First-principles data

r²SCAN run on LiTaO2 (P63/mmc), temperature: 300 finished: lattice thermal conductivity in its best direction at 300 K by the Boltzmann equation in r2SCAN = 36.95 W/(m K), mean lattice thermal conductivity with one isotope of each element at 300 K by the Boltzmann equation in r2SCAN = 27.42 W/(m K), share of the heat-carrying phonons' scattering that is by four-phonon collisions at 300 K by the Boltzmann equation in r2SCAN = 9.9 %, free path beyond which half of the heat is carried at 300 K by the Boltzmann equation in r2SCAN = 42.6 nm, lattice thermal conductivity along a at 300 K by the Boltzmann equation in r2SCAN = 36.95 W/(m K), lattice thermal conductivity along b at 300 K by the Boltzmann equation in r2SCAN = 36.95 W/(m K)